- SnO₂(110) [P4₂/mnm]/GaP(110) [F4̄3m]: r2SCAN+rVV10 with HSE06 band edges valence band step from GaP to SnO₂ -2.51 eV, conduction band step from GaP to SnO₂ -1.87 eV